DFT results

Q: What does r2SCAN-D4//ωB97X-D3(BJ) give for the loss of O⁻ from NbO2Br on gas-phase electron attachment to leave neutral NbOBr (remark: not checked against measurements)?
A: The thermochemical threshold Eth(0 K) is 5.34 eV.

Q: What does HSE06 hybrid DFT give for interstitial B (B_{i}) in β-silicon nitride (remark: a lower state may be missing; the host's gap may be too narrow; this method missed its lab check)?
A: The charge-state transition level (+3/+2) referenced to the VBM is 1.09 eV and the charge-state transition level (+3/+2) under the CBM is 4.68 eV.

Q: What does harmonic transition-state theory on rev-vdW-DF2 give for the reaction CHC* → CH* + C* on Co/Si-terminated CoSi(100) precovered with 12.8 Si per nm² (simulation cell of 1.17 nm² in the surface plane) (remark: this method missed its lab check on clean surfaces' barriers; the surface itself rearranges; the barrier may be too high, as the path starts above the reactants' lowest state; the products may have a lower form, or attract)?
A: The log10 of the reverse reaction rate per site in s⁻¹ at unit coverages and 300 °C is 6.2.

Task: estimate the ωB97M-V//r2SCAN+rVV10 result for the reaction MoOF4 → MoOF3* + F* (opening one of the surface's Si-O bonds) on amorphous SiO2 with 4.1 OH per nm² (1.45 nm² cell) (remark: r2SCAN+rVV10 missed its lab check on barriers; one patch of a glass that a learned potential made; the slab has a lower form).
Answer: activation energy Ea referenced to the adsorbed state 0.79 eV and ETS − E(separated reactants) -0.24 eV

Task: estimate the DD-PBE0 on HSE06 geometries result for interstitial Ti (Ti_{i}) in wurtzite gallium(III) nitride (charge +3, spin 1/2, about Cs symmetry, nucleus: Ga with 4 N at 1.93 to 2.05 Å, 4.2 Å from the atom with the most spin, mean of 2 alike) (remark: the isotropic part lacks core polarization).
Answer: Fermi contact term for ⁶⁹Ga -4.52 MHz and axial hyperfine coupling constant b of ⁶⁹Ga (with A∥ = a + 2b) -0.44 MHz

Task: estimate the ωB97M-V//ωB97X-D3(BJ) result for the electron-induced heterolytic cleavage SiHCl → SiCl⁺ + H⁻ in the gas phase (remark: not checked against measurements).
Answer: thermochemical threshold Eth(0 K) 9.50 eV

Task: estimate the HSE06 on r2SCAN geometries result for an In atom (bonded to 6 O at 2.06 to 2.60 Å) in amorphous In-Ga-Zn oxide (In:Ga:Zn = 3:1:1) (defect-free, quenched sample 3) (remark: such values missed their lab check, which had only other elements; a learned potential made the glass).
Answer: QCC C_Q for In-115 234 MHz

Task: estimate the optB88-vdW on rev-vdW-DF2 geometries result for an ordered monolayer of the phosphonic acid C12H11O3P (R-PO(OH)2 → RPO3H* + H*, R = biphenyl-4-yl, H* on a surface anion) on adsorbate-free α-Al2O3(0001) (2-molecule cell, 5.11 molecules/nm²) (remark: not checked against measurements; protons moved, so the layer isn't quite the equation's product; includes a rearrangement of the surface).
Answer: per-molecule reaction energy ΔEr (from the uncoated surface and gaseous reactant, ΔEr < 0 favorable) -4.47 eV

Task: estimate the transition-state theory on r2SCAN+rVV10 result for the reaction O-H* + Hf(NMe2)4 → O-Hf(NMe2)3* + HNMe2 (Hf(NMe2)4 = tetrakis(dimethylamido)hafnium) at a full inhibitor layer of trimethoxy(propyl)silane (bound by Si(nPr)(OMe)3 + H* → SiC5H13O2* + CH4O; 1.8 per nm²), less one molecule per cell, on TiN(111) terminated by a full O overlayer where the next N plane would sit, with one H per three O (in-plane cell area 1.62 nm², pressure of the gas 10 Pa) (remark: not checked against measurements; an upper limit; other bonds change too; with estimated vibrations).
Answer: log10(r_net / s⁻¹) per site at 150 °C, competing reactions neglected 4.1, log10(r_net / s⁻¹) per site at 250 °C, competing reactions neglected 4.1 and log10(r_net / s⁻¹) per site at 350 °C, competing reactions neglected 4.0

Task: estimate the LAK ΔSCF on r2SCAN geometries result for an In atom (with a share of the trapped electrons; neighbours O at 2.29, 2.41 and 2.50 Å; nearest metal Zn at 3.04 Å; 2.51 Å from the defect) at interstitial H (charge -1; as a hydroxyl; nearest metals In at 2.5 Å, In at 2.7 Å, Zn at 2.8 Å, In at 2.8 Å and In at 3.1 Å) in low-density a-InGaZnO4 (ρ = 5.24 g/cm³) (remark: not checked against measurements; a learned potential made the glass; metals trap two of the electrons, and in HSE06 such forms are almost never as stable as charge +1; includes a lasting rearrangement of the glass; without the cell's charged background, about 0.2 eV higher per unit of positive charge).
Answer: core-electron binding energy shift ΔCEBE of In 3d from the In mean in the defect-free film -0.29 eV

Q: What does transition-state theory on optB88-vdW//r2SCAN+rVV10 give for bis(acetylacetonato)dioxomolybdenum adsorbed on a full inhibitor layer of acetic acid (bound by AcOH → C2H3O* + O* + ½ H2; 3.9 per nm²) on bare Mo(110) (1.54 nm² cell, gas at 10 Pa) (remark: not checked against measurements; with estimated vibrations)?
A: The log10 of the equilibrium fractional coverage of the molecular (non-dissociated) precursor state at 250 °C, ignoring its reactions is 0.0.

Task: estimate the r2SCAN on HSE06 geometries result for substitutional Pt (Pt_{Si}) in c-silicon (charge +1, spin 1/2, about C3v symmetry, nucleus: Pt with 4 Si at 2.36 to 2.37 Å, part of the defect, 2.37 Å from the atom with the most spin).
Answer: local spin population from Voronoi analysis 0.189 electrons

Task: estimate the rev-vdW-DF2//r2SCAN+rVV10 result for the reaction [C6H6N]* + HfCl4 → Cl* + [C6H6N]HfCl3 at a full inhibitor layer of aniline (bound by aniline + OH* → C6H6N* + H2O; 2.7 per nm²), less one molecule per cell, on Mo native oxide, modeled as a-MoO3 with 4.1 OH/nm² (lateral cell area: 1.46 nm²) (remark: not checked against measurements; a structure isn't fully relaxed; one patch of a glass that a learned potential made).
Answer: reaction energy including product desorption, relative to the separated reactants 0.97 eV

Task: estimate the CCSD(T)//PBE0-D3(BJ) result for the gas-phase reaction Sc(OMe)3 + NH3 → Sc(NH2)(OMe)2 + MeOH (remark: not checked against measurements).
Answer: heat of reaction at 298 K (ΔH, negative if exothermic) 75.1 kJ mol⁻¹

Q: What does optB88-vdW//rev-vdW-DF2 give for the reaction Ni(CH2CHCH2)(Cp)* → Ni(CH2CHCH2)* + (Cp)* on Ni/Si-terminated NiSi(111) (remark: this method puts whole depositions too far uphill)?
A: The ΔE_rxn (species adsorbed separately) is -2.19 eV.

Q: What does DLPNO-CCSD(T)/CBS//B3LYP-D4 plus ωB97M-V/SMD solvation give for the combined attack of HF and H3O⁺ on Si(OH)2F-OH with Si–O bond breaking in aqueous medium (3 more waters included explicitly, 1 mol dm⁻³ etchant with its components already associated, proceeds associatively) (remark: this method missed its lab check)?
A: The free energy of activation ΔG_act (25 °C, max. rise from reactants or any prior minimum) is 52.1 kJ mol⁻¹ and the log10 of the Eyring rate constant per bond (s⁻¹) at 25 °C and 1 M preassociated etchant is 3.7.

Task: estimate the a collision-limit estimate on ωB97M(2)//PBE0-D3(BJ) result for the gas-phase reaction NbCl4Br → NbCl4 + Br (remark: not checked against measurements).
Answer: log10 of an upper bound on the high-pressure rate constant in s⁻¹ at 200 °C -7.2, log10 of an upper bound on the high-pressure rate constant in s⁻¹ at 300 °C -3.1 and log10 of an upper bound on the high-pressure rate constant in s⁻¹ at 400 °C -0.1

Q: What does LAK on r2SCAN geometries give for diamond-cubic Ge (Fd-3m) with 3.12% of its atoms replaced by Ga (1.4×10²¹ cm⁻³) (periodic dopants in the neutral charge state, undoped r2SCAN lattice vectors, spin-orbit effects omitted, bottom of the conduction band taken at L) (remark: the same calculation in HSE06 missed its lab check)?
A: The energy upshift ΔE of the fundamental absorption edge is 0.820 eV, the optical (conductivity) effective mass of holes is 0.325 mₑ and the bare plasma frequency ωp is 2.41 eV.

Q: What does PBE0-D3(BJ) give for the gas-phase reaction Ru(C2Me2)(CO)4 → Ru(CO)4 + butyne (C2Me2: 2-butyne, butyne: 2-butyne)?
A: The reactant Ru-C distance to the leaving group is 2.195 Å, the total bond order to the leaving ligand (Wiberg-Mayer analysis) is 0.78, the Bader fragment charge of the leaving ligand before dissociation is -0.16 e and the electronic dissociation energy to frozen fragments is 252 kJ mol⁻¹.

Task: estimate the optB88-vdW on rev-vdW-DF2 geometries result for an ordered monolayer of the phosphonic acid C11H25O4P (R-PO(OH)2 → RPO3H* + ½ H2, R = 11-hydroxyundecyl) on clean Co(0001) (remark: not checked against measurements; a small difference, which magnifies errors).
Answer: ΔE_rxn per additional molecule for a coverage change from 3.17 to 3.81 nm⁻² (exothermic if negative) -3.2 eV and ΔE_rxn per additional molecule for a coverage change from 3.81 to 4.76 nm⁻² (exothermic if negative) -3.3 eV

Q: What does HSE06 on r2SCAN geometries give for an O atom (bonded to 2 Ga and 1 Zn; 2.66 Å from the defect) at an O vacancy (charge +2; the missing O was bonded to 2 In and 1 Ga; nearest metals In at 2.2 Å, Ga at 2.5 Å, In at 2.5 Å, Zn at 3.4 Å and In at 3.9 Å) in a-InGaZnO (In:Ga:Zn = 1:1:2) (remark: such values missed their lab check; a learned potential made the glass; includes a lasting rearrangement of the glass)?
A: The C_Q (e²qQ/h) of ¹⁷O is 5.10 MHz.

Q: What does PBE0-D3(BJ)//ωB97X-D3(BJ) give for the gas-phase dissociation SeCl(OEt) → SeCl + OEt (remark: not checked against measurements; a structure keeps a stray imaginary mode)?
A: The bond dissociation energy at 0 K is 2.19 eV.

Task: estimate the DFT (PBEsol) result for Ru3LaSi2 (P6/mmm) (relaxed using the r2SCAN functional).
Answer: ρ₀λ product along a (constant mean free path approximation) 42.8 ×10⁻¹⁶ Ω m², c-axis ρ₀λ figure of merit in the constant-mean-free-path approximation 19.4 ×10⁻¹⁶ Ω m² and ρλ product (constant mean free path, from the direction-averaged conductivity) 30.5 ×10⁻¹⁶ Ω m²

Task: estimate the DFT (PBEsol) result for the WC-type WC (21-32) twin boundary (remark: not checked against measurements).
Answer: γGB 3.677 J m⁻²

Q: What does LAK on r2SCAN geometries give for an O atom (bonded to 2 Ga and 1 Zn; 2.95 Å from the defect) at interstitial H (charge +1; as a hydroxyl; nearest metals Ga at 2.3 Å, Ga at 2.3 Å, Zn at 2.4 Å, Zn at 2.5 Å and In at 2.6 Å) in a-InGaZnO (In:Ga:Zn = 2:2:1) (remark: such values missed their lab check; a learned potential made the glass; includes a lasting rearrangement of the glass)?
A: The C_Q (e²qQ/h) of ¹⁷O is 6.19 MHz.

Q: What does HSE06 hybrid DFT give for the C vacancy (V_{C}) in 4H-silicon carbide (lowest-energy structure taken separately for each charge) (remark: not checked against measurements)?
A: The relaxation volume in charge state 0 is -2.1 Å³, the strain derivative of the formation energy in charge state 0 under tensile biaxial strain in the (001) plane is 71 meV/%, the strain derivative of the defect formation energy for uniaxial stress along [100] (tensile strain positive), charge state 0, minimum over defect orientations is -31 meV/% and the highest slope of formation energy vs. tensile strain among defect orientations, uniaxial stress along [100], charge 0 is 148 meV/%.

Q: What does r2SCAN meta-GGA give for Zn2Lu (Imma) (crystal structure from r²SCAN, cell edges a, b, c in order of increasing length)?
A: The mean Fermi velocity vF is 6.43 ×10⁵ m/s.

Task: estimate the DFT-LDA result for (Ca, Ta)-codoped t-ZrO2 (P42/nmc) with dopants on 3.12% and 6.25% of cation sites, respectively (stress-free, Zr29Ta2CaO64 SQS supercell, one configuration) (remark: the same calculation in r2SCAN+rVV10 missed its lab check).
Answer: energy difference from the polar Pca2_1 phase, E − E(Pca2_1) 2.5 meV per formula unit

Q: What does PBEsol on r2SCAN+rVV10 geometries give for a vacuum-separated HfO2 (100) slab containing 2 cation planes and constructed from the non-centrosymmetric orthorhombic structure (space group Pca2_1) (polar axis along c, 2 H2O adsorbed on each surface per 25 Å² cell) (remark: the same calculation in r2SCAN+rVV10 missed its lab check)?
A: The surface energy per unit area (mean of both faces, relative to the crystal and free H2O at 0 K) is -0.18 J m⁻².

Task: estimate the CCSD(T)//PBE0-D3(BJ) result for the gas-phase reaction [GaMe2(NMe2)]2 → 2 GaMe2(NMe2) (remark: not checked against measurements).
Answer: 298 K dissociation enthalpy 196.1 kJ mol⁻¹

Q: What does transition-state theory with Eckart tunneling on PBE0-D3(BJ)//ωB97X-D3(BJ) give for the gas-phase abstraction WO2Cl2 + H → WO2Cl + HCl (remark: not checked against measurements; strong spin-orbit coupling is left out)?
A: The log10 k_HPL at 100 °C (k in cm³/molecule/s) is -12.7, the log10 k_HPL at 200 °C (k in cm³/molecule/s) is -12.2, the log10 k_HPL at 300 °C (k in cm³/molecule/s) is -11.9 and the log10 k_HPL at 400 °C (k in cm³/molecule/s) is -11.6.

Q: What does r2SCAN with HSE06 band edges give for S incorporated on the O sublattice (S_{O}) in tungstic oxide (WO3) (P2_1/c) (site 4e (2 × W, mean bond length 1.97 Å)) (remark: a lower state may be missing; such peaks were too low in GaN)?
A: The emission peak energy for radiative hole capture in charge state 0 is 0.98 eV.